Calculated properties

| formula | space group | functional | result |
|---|---|---|---|
| C13H9NO2 | P21 | r2SCAN+rVV10 | electrons per atom (filled shells, C 2p) 2.7; band centre from the valence band top (filled shells, C 2p) -5.16 eV; electrons per atom (filled shells, H 1s) 0.7; band centre from the valence band top (filled shells, H 1s) -6.41 eV; electrons per atom (filled shells, O 2p) 4.3; band centre from the valence band top (filled shells, O 2p) -4.51 eV |
| Cu2FeSe4 | Imma, No. 74 | DFT-r2SCAN | states at the Fermi level per eV per atom of its element (Cu 3d) 0.26; states at the Fermi level per eV per atom of its element (Fe 3d) 0.50; states at the Fermi level per eV per atom of its element (Se 4p) 0.49 |
| Ca2Zn2Ga | C2/m, No. 12 | DFT-r2SCAN | states at the Fermi level 0.53 per eV per atom |
| UHSe2 | R3m | r2SCAN+rVV10 | mean Bader charge (U) 1.96 e; mean Bader charge (H) -0.49 e; mean Bader charge (Se) -0.74 e |
| SrCu2OSe | Cmcm, No. 63 | DFT-r2SCAN | reflectance (450 nm) 32 %; reflectance (550 nm) 31 %; reflectance (633 nm) 29 %; reflectance (650 nm) 29 % |
| WNi5Cu2 | I4/mmm, No. 139 | DFT-r2SCAN | colour CIELAB (L*) 85; colour CIELAB (a*) 1; colour CIELAB (b*) 2; colour CIELAB (C*) 2 |
| Ti2Cu2Ga | P4/mbm | DFT-r2SCAN | energy of formation -0.21 eV/atom |
| Cs3AuF2 | Pmc21, No. 26 | r2SCAN+rVV10 | volume 31.5 Å³/atom |